Computed values

We ran PBEsol at r²SCAN's lattice on the (F_i–H_i) defect complex in calcium fluoride (space group Fm-3m) (defect charge 0, point group C3v) and found that its d(H···F) from the defect H to the closest acceptor it faces is 1.295 Å and its F-H bond distance at the defect site is 1.022 Å.